Calculated properties

Ni₂TbP₂ (I4/mmm), (100) surface plane, 5.7 Å film; PBEsol+SOC; electronic DOS in a window of about ±0.2 eV centered on the Fermi energy 1.960 states/eV per atom; largest atomic spin magnetic moment 5.735 Bohr magnetons; highest atom-resolved orbital moment mL in absolute value 1.890 Bohr magnetons
ordered RhIn₀.₂Al₀.₈ (P4/mmm), (101) surface plane, 8.7 Å film; LDA; electronic DOS in a window of about ±0.2 eV centered on the Fermi energy 0.401 states/eV per atom
Ru₂Ag₃LiO₆ (C2/m), (010) surface plane, 8.9 Å film; r2SCAN; electronic DOS in a window of about ±0.2 eV centered on the Fermi energy 0.295 states/eV per atom; spin polarization near the Fermi level -39.86 %; largest atomic spin magnetic moment 1.043 Bohr magnetons
Au₂Ho (I4/mmm), (100) surface plane, 3.7 Å film; PBEsol (remark: doubtful); electronic DOS in a window of about ±0.2 eV centered on the Fermi energy 1.369 states/eV per atom
Pd₂PtY₃Mg₃ (P-62m); PBEsol; electronic DOS in a window of about ±0.2 eV centered on the Fermi energy 0.746 states/eV per atom; isotropic shear modulus μ (Hill approximation) 23.97 GPa; Hill Young's modulus EH 65.50 GPa; elastic stiffness constant C11 111.4 GPa; elastic stiffness constant C12 64.28 GPa; elastic stiffness constant C13 71.14 GPa
Cr4Al (I4/m), (110) surface, 9.0 Å film; PBEsol; electronic DOS in a window of about ±0.2 eV centered on the Fermi energy 0.740 states/eV per atom
GaNiCoHf (F-43m), (110) surface plane, 6.3 Å film; r2SCAN; electronic DOS in a window of about ±0.2 eV centered on the Fermi energy 0.402 states/eV per atom; spin polarization near the Fermi level -3.23 %; largest atomic spin magnetic moment 1.462 Bohr magnetons
AgAuSr (P-6m2), (11-20) surface plane, 9.4 Å film; HSE06; electronic DOS in a window of about ±0.2 eV centered on the Fermi energy 0.240 states/eV per atom
AlCu₂PtSc₄ (R-3m); HISS; electronic DOS in a window of about ±0.2 eV centered on the Fermi energy 0.528 states/eV per atom
CoTa (Cmcm), (010) surface plane, 12.4 Å film; AM05; electronic DOS in a window of about ±0.2 eV centered on the Fermi energy 1.152 states/eV per atom
AgZrHf (P4/mmm); r2SCAN+SOC; electronic DOS in a window of about ±0.2 eV centered on the Fermi energy 0.420 states/eV per atom
AlZn₃Sc₄ (R-3m), (11-20) surface plane, 9.4 Å film; PBEsol; electronic DOS in a window of about ±0.2 eV centered on the Fermi energy 1.126 states/eV per atom
CuNi₂Sb (Fm-3m); MS-B86bl; electronic DOS in a window of about ±0.2 eV centered on the Fermi energy 0.484 states/eV per atom; ⟨vF⟩ 6.563 10⁵ m/s
Sn₂Pd₄Ca₃ (C2/m); HSE06 (remark: doubtful); electronic DOS in a window of about ±0.2 eV centered on the Fermi energy 0.344 states/eV per atom
AlZn₅Ag₄ (P4/mmm), (110) surface plane, 3.9 Å film; HSE06 (remark: doubtful); electronic DOS in a window of about ±0.2 eV centered on the Fermi energy 0.256 states/eV per atom
Cu₈Ag (R-3), (10-11) surface plane, 7.6 Å film; r2SCAN; electronic DOS in a window of about ±0.2 eV centered on the Fermi energy 0.317 states/eV per atom
In₂Ag₃La (P6₃/mmc), (10-10) surface plane, 12.4 Å film; PBEsol (remark: doubtful); electronic DOS in a window of about ±0.2 eV centered on the Fermi energy 0.493 states/eV per atom
Ti6N5 (C2/m), (110) surface, 8.5 Å film; r2SCAN; electronic DOS in a window of about ±0.2 eV centered on the Fermi energy 0.514 states/eV per atom
NiScC₂ (P4/nmm), (100) surface plane, 6.7 Å film; SG4; electronic DOS in a window of about ±0.2 eV centered on the Fermi energy 0.517 states/eV per atom
Sn₂Ta (I4/mcm), (101) surface plane, 4.3 Å film; r2SCAN (remark: doubtful: the cells may differ in a second way, such as a distortion that only some of them made, so their differences needn't come from the stated change); electronic DOS in a window of about ±0.2 eV centered on the Fermi energy 0.705 states/eV per atom
AlZnSrBa (R3m), (11-20) surface plane, 8.9 Å film; r2SCAN+SOC; electronic DOS in a window of about ±0.2 eV centered on the Fermi energy 1.095 states/eV per atom
Ni₂WTi₃ (P4/mmm), (110) surface plane, 8.7 Å film; HSE06; electronic DOS in a window of about ±0.2 eV centered on the Fermi energy 0.829 states/eV per atom
Ni₅Rh₄ (I4/mmm), (100) surface plane, 3.9 Å film; HSE06 (remark: doubtful: the cells may be in different spin or electronic states, so their differences needn't come from the stated change); electronic DOS in a window of about ±0.2 eV centered on the Fermi energy 0.319 states/eV per atom; spin polarization near the Fermi level -6.27 %
ordered W₀.₄Mo₀.₆ (I4/mmm), (110) surface plane, 4.4 Å film; r2SCAN; electronic DOS in a window of about ±0.2 eV centered on the Fermi energy 0.915 states/eV per atom
YRhNiB2C (I-4m2); r2SCAN; electronic DOS in a window of about ±0.2 eV centered on the Fermi energy 0.191 states/eV per atom
Si₂C (I-4m2), (100) surface plane, 8.1 Å film; MS0; electronic DOS in a window of about ±0.2 eV centered on the Fermi energy 0.149 states/eV per atom
CuCa₂O₂Cl₂ (I4/mmm), (100) surface plane, 9.6 Å film; HSEsol; electronic DOS in a window of about ±0.2 eV centered on the Fermi energy 0.091 states/eV per atom
MnAsSe₄ (C2/m), two-dimensional crystal, 2 layers; r2SCAN+rVV10; electronic DOS in a window of about ±0.2 eV centered on the Fermi energy 0.321 states/eV per atom; spin polarization near the Fermi level -2.53 %; largest atomic spin magnetic moment 3.238 Bohr magnetons
ZnPt₂Fe (P4/mmm), (110) surface plane, 5.9 Å film; WC; electronic DOS in a window of about ±0.2 eV centered on the Fermi energy 0.729 states/eV per atom; spin polarization near the Fermi level -38.23 %; largest atomic spin magnetic moment 3.085 Bohr magnetons
Cu₇Ag₂ (Immm), (110) surface plane, 6.3 Å film; PBEsol (remark: doubtful); electronic DOS in a window of about ±0.2 eV centered on the Fermi energy 0.304 states/eV per atom
RhPd5 (Cmmm); HSE06; electronic DOS in a window of about ±0.2 eV centered on the Fermi energy 1.194 states/eV per atom
InBi (I4/m), (110) surface, 8.5 Å film; GAM (remark: doubtful); electronic DOS in a window of about ±0.2 eV centered on the Fermi energy 0.639 states/eV per atom